Computed values

When the LaPd2GeSb(110) surface (P4/nmm, #129) (4.5-Å-thick slab) is calculated with r²SCAN, the E_vac − EF is 4.22 eV.

We ran HSE06 on the KClF2(11-20) surface (R-3m, #166) (6.5-Å-thick slab) and found that its computed band gap is 5.18 eV.

When the (100) surface of Ag7Cu2 (P-1) (19.2 Å film) is calculated with HSE06 (remark: doubtful: it includes the strain energy of another functional's geometry), the surface energy is 1.00 J/m².

We ran HSE06 on the A-type Y2O3(10-11) surface (22.1-Å-thick slab) and found that its computed band gap is 1.39 eV. Experimentally, bulk Y2O3 (cubic, Ia-3) has a band gap of 5.6 eV.

We ran r²SCAN on Mg6LaCu2 (P4/mmm, #123) and found that its formation energy per atom is -0.08 eV per atom.

When a substitutional hafnium impurity at the scandium site (HfSc) (next to 2 As, 3 P and 1 Sb) in Sc6P3As2Sb (P-1, #2) (site fraction 1/18) is calculated with TM (remark: doubtful: it includes the strain energy of another functional's geometry), the ΔE_sub is 0.33 eV.

When a substitutional antimony impurity at the tin site (SbSn) in MgTl2SnS4 (I-42m, #121) (site fraction 1/4) is calculated with r²SCAN, the net magnetic moment of the simulation cell (spin only) is 1 Bohr magnetons and the maximum atom-resolved spin moment is 0.156 Bohr magnetons.

We ran r²SCAN+SOC on the Ti2MoSb(110) surface (P4/mmm, #123) (9.6-Å-thick slab) and found that its surface energy is 1.33 J/m².

We ran PET-OMat-S (machine-learned potential) on the (001) surface of HfTa4C5 (I4/mmm) (11.2 Å film) and found that its surface energy is 1.24 J/m².

We ran PBEsol on a substitutional ruthenium impurity at the iron site (RuFe) (next to 4 Co and 4 Fe) in inverse Heusler Fe2CoGe (site fraction 1/16) and found that its ΔE_sub is 1.23 eV.

When neutral scandium on the silver site (ScAg) (site 2 of 3) in Sc6IrAg5 (C2/m, #12) (calculated in a cell of 36 atoms) is calculated with HSE06, the density of states within about 0.4 eV of the Fermi energy is 0.602 states/eV per atom.

We ran PET-MAD-S 1.6 (machine-learned potential) on Pt2Sn5 (R-3m, #166) and found that its atomic volume is 24.0 Å3/atom.